Simulation summary

| compound | symmetry | case | theory | remark | result |
|---|---|---|---|---|---|
| hcp Ru(0001) with 4.0 nm⁻² of Cl, randomly deposited and then annealed | - | configurational average (2 samples), supercell area A = 101 Å² | PBEsol + Boltzmann transport | the same calculation in r2SCAN missed its lab check; the samples are probably one ordered structure | drift-momentum loss fraction 1 − p on electron scattering (specular = 0) 0.410; surface-scattering contribution to the resistivity–thickness product per surface, thick-film limit 2.95 μΩ cm nm |
| amorphous InGaZnO4 of low density (5.24 g/cm³) | - | - | HSE06 | a learned potential made the glass | In weight in the lowest unoccupied state 23 %; Ga weight in the lowest unoccupied state 11 %; Zn weight in the lowest unoccupied state 14 %; O weight in the lowest unoccupied state 52 % |
| CoSi2 | Fm-3m | free-standing 1.24 nm thick (100) film, 9 atomic layers, both faces Si-terminated, with 7.1 Cl atoms/nm² adsorbed in an ordered layer on the top face | RPBE on rescaled r2SCAN geometries | - | density of states at the Fermi energy per conductor atom 0.423 states/(eV atom) |
| bare monoclinic ZrO2(-111) | - | surface Zr atom (bonded to 6 O and 2 H, and to B of the adsorbate; 1.3 Å below the adsorbate-free surface's top heavy atom) beside reacted B2H6 (rearranged), coverage 0.75 per nm² | r2SCAN+rVV10 | other products may be lower | minimum Zr–O bond length 2.09 Å; distance from Zr to its farthest bonded O neighbor 2.24 Å; d_Zr-H 2.27 Å; Zr(surface)-B(adsorbate) bond distance 2.71 Å |